When ordered Mg₀.₅Cd₀.₅Cl₂ (space group No. 13) is calculated with DFT (LDA) (remark: doubtful), the mh* (harmonic average over directions) is 2.916 m_e.

When a two-dimensional crystal of ordered MoS₁.₅Se₀.₅ (space group No. 11) (thickness 1 layer) is calculated with rev-vdW-DF2, the mh* (harmonic average over directions) is 0.621 m_e.

When Ge₂SnN₄ (space group No. 9) is calculated with DFT-PBE (remark: doubtful), the mh* (harmonic average over directions) is 1.518 m_e.

When mercury cadmium telluride (Hg₂CdTe₃) (space group No. 5) is calculated with DFT-PBEsol, the mh* (harmonic average over directions) is 0.491 m_e.

When hafnium tin sulfide (HfSn₄S₁₀) (space group No. 12) is calculated with DFT (LDA), the mh* (harmonic average over directions) is 0.457 m_e.

When CdAlCrS4 (space group Imma) is calculated with DFT-PBE (remark: doubtful), the mh* (harmonic average over directions) is 0.929 m_e.

We ran DFT (LDA) on Li6VBr7Cl (space group I4mm) (remark: doubtful) and found that its mh* (harmonic average over directions) is 4.219 m_e.

When a sheet of BiSbTe3 (space group R3m) (1 layer) is calculated with DFT (LDA), the mh* (harmonic average over directions) is 0.350 m_e.

When lutetium bismuth vanadium oxide (LuBiV₂O₈) (space group No. 82) is calculated with DFT-PBEsol (remark: doubtful), the mh* (harmonic average over directions) is 1.499 m_e.

We ran DFT (LDA) on potassium sodium nitride (KNa₂N₉) (space group No. 12) and found that its mh* (harmonic average over directions) is 2.093 m_e.

We ran r2SCAN+D3(BJ) on a sheet of WMoS4 (space group Cm) (1 layer) (remark: doubtful) and found that its mh* (harmonic average over directions) is 2.627 m_e.

When Sc4O3S3 (space group R32) is calculated with DFT-PBE, the mh* (harmonic average over directions) is 0.661 m_e, the Hill shear modulus is 46.84 GPa, the Young's modulus (Voigt–Reuss–Hill average) is 123.7 GPa, the elastic constant C11 is 182.7 GPa, the elastic constant C12 is 100.4 GPa and the elastic constant C13 is 76.11 GPa.